Calculated properties

RbZn2AlS4 in I-42m
functional: PET-MAD-S 1.6+D3(BJ) (machine-learned potential)
bulk modulus K: 51 GPa